First-principles data

[PET-OMat-S (machine-learned potential)] CsCl-type AuLi (Pm-3m, no. 221): elastic constant C11 = 29.69 GPa, elastic constant C12 = 64.52 GPa, elastic constant C44 = 37.46 GPa
[r²SCAN] cubic perovskite SrNbO3 (Pm-3m), on the lattice of BaNbO3: Poisson's ratio (Hill average) = 0.281, longitudinal speed of sound in a polycrystal = 6.890 km/s, transverse speed of sound in a polycrystal = 3.804 km/s, elastic Debye temperature = 526.4 K